DFT results

Calculations on a Li substitutional on Mg in magnesium oxide with HSE06 hybrid DFT (remark: not checked against measurements) yield a full width at half maximum of the emission band at 300 K for electron capture at charge 0 of 0.68 eV.
Calculations on gaseous Sn(SiCl3)Cl3 (name: trichloro(trichlorosilyl)tin) with ωB97M-V//ωB97X-D3(BJ) yield a Cl 3p weight in the hole orbital created by vertical ionization of 69 %, a Si 3p weight in the hole orbital created by vertical ionization of 9 %, a Sn 5p weight in the hole orbital created by vertical ionization of 8 %, a Sn 5s weight in the hole orbital created by vertical ionization of 4 %, a Si 3s weight in the hole orbital created by vertical ionization of 4 % and a contribution from outside the free atoms' occupied shells to the orbital emptied by vertical ionisation of 5 %.
With r2SCAN+rVV10 with HSE06 band edges, we obtain for interstitial Mg in zinc-blende InAs in F-43m (remark: a further charge may be stable; a lower state may be missing; this method missed its lab check) a maximum stable charge state, q_max of 2 e and a lowest stable charge state of 0.00 e.
With rev-vdW-DF2, we obtain for IrI3 adsorbed on the Al/Ir-terminated IrAl(110) surface (remark: this method missed its lab check; some starts fell apart, so it may be short-lived) an adsorption energy ΔE_ads (exothermic negative) of -5.90 eV and a formation energy referenced to solid Ir and gas-phase HI and H2 of -3.92 eV.